Crystal & Symmetry & Case & Functional & Remark & A$_{iso}$(¹⁷⁷Hf) [MHz] & ¹⁷⁷Hf anisotropic hyperfine parameter b (A∥ = a + 2b) [MHz] \\
\hline
HfO2 & Pca21 & Si on Hf's site next to interstitial O, charge +1, spin 1/2, about C1 symmetry, nucleus: Hf with 8 O at 2.03 to 2.87 Å, 2.87 Å from the atom with the most spin & PBEsol on HSE06 geometries & the electron may be partly the host's own; the isotropic part lacks core polarization & -2.09 & 0.96 \\